DFT-r2SCAN run on low-density a-InGaZnO4 (ρ = 4.75 g/cm³), Zn atom (bonded to 4 O; 3.42 Å from the defect) at interstitial H (charge +1; as a hydroxyl; nearest metals Ga at 2.6 Å, In at 2.8 Å, Ga at 2.9 Å, Zn at 3.0 Å and Zn at 3.4 Å) (remark: not checked against measurements; a learned potential made the glass; without the cell's charged background, about 0.2 eV higher per unit of positive charge; with the core hole its sign may differ) finished: Zn 1s XPS binding energy shift (initial-state approximation) referenced to the mean of all Zn sites in the defect-free film = -0.42 eV, initial-state Zn 1s core-level binding energy shift relative to the same atom in the defect-free structure = 0.19 eV